Simulation summary

La₆PAs₅ (C2/m) / r²SCAN / formation energy -1.9 eV/atom